Simulation summary

the reaction Al(CH2CHCH2)* → Al* + CH2CHCH2* on Al/Ir-terminated IrAl(110) by harmonic transition-state theory on r²SCAN+rVV10//rev-vdW-DF2 (remark: the same calculation in rev-vdW-DF2 missed its lab check on barriers) => log10 k_f(200 °C) in s⁻¹ 5.3, log10 k_f(300 °C) in s⁻¹ 6.6, log10 k_f(400 °C) in s⁻¹ 7.5, log10(k_rev/s⁻¹) at 300 °C, per site at unit coverages 5.2
an adatom of O on free-standing monolayer GaS by dielectric-dependent range-separated hybrid r²SCAN => charge state with the lowest formation energy at midgap E_F 0.00 e, upper limit of the stable charge-state range 0.00 e, lowest thermodynamically stable charge state -1 e
reaction Mo((CH3)3CN)2(C2H5)Cl* → Mo((CH3)3CN)2(C2H4)Cl* + H* on Mo(110) by rev-vdW-DF2 (remark: this method puts whole depositions too far uphill; a bond is so stretched that an adsorbate may be little more than its pieces) => reaction energy at infinite separation of the adsorbed species -0.76 eV
CpTiCl3* + Al(CH3)2Cl* → CpTiCl2* + Al(CH3)2Cl2* on the Al-terminated Al3Ti(110) surface by harmonic transition-state theory on r²SCAN+rVV10//rev-vdW-DF2 (remark: the same calculation in rev-vdW-DF2 missed its lab check on barriers; may include the slab's own magnetism; only an estimate, as no saddle converged) => log10(k_rev/s⁻¹) at 300 °C, per site at unit coverages 4.9
surface reaction Rh(acac)2(ads) → Rh(acac)(ads) + acac(ads) on Rh(211), acac: acetylacetonate by harmonic transition-state theory on rev-vdW-DF2 (remark: this method missed its lab check on barriers) => log10 k_f(200 °C) in s⁻¹ 8.5, log10 k_f(300 °C) in s⁻¹ 9.3, log10 k_f(400 °C) in s⁻¹ 9.9, log10(k_rev/s⁻¹) at 300 °C, per site at unit coverages 6.1
amorphous SiO2 with 4.1 OH per 100 Å² of surface, MoOF4 adsorbed on a full inhibitor layer of bis(dimethylamino)dimethylsilane (bound by SiMe2(NMe2)2 + H* → SiC4H12N* + C2H7N; 2.1 per nm²), 1.45 nm² cell by optB88-vdW//r²SCAN+rVV10 (remark: not checked against measurements; one patch of a glass that a learned potential made; the slab has a lower form) => energy change on adsorption of the intact molecule (negative if bound) -1.06 eV
the gas-phase reaction [InCl3]2 → 2 InCl3 by a collision-limit estimate on r²SCAN-D4//PBE0-D3(BJ) (remark: not checked against measurements) => upper-limit estimate of log10(k_∞ / s⁻¹) at T = 200 °C 4.4, upper-limit estimate of log10(k_∞ / s⁻¹) at T = 300 °C 6.9, upper-limit estimate of log10(k_∞ / s⁻¹) at T = 400 °C 8.6
amorphous sp²-bonded BN, one Kr atom, at one cell's lowest site, centred 2.76 Å from the nearest atom of the undisturbed glass, closest contact Kr to N 3.01 Å by r²SCAN on r²SCAN+rVV10 geometries (remark: not checked against measurements; the glass is a bond-switching model) => incorporation energy relative to the isolated gas species (negative if bound) 0.65 eV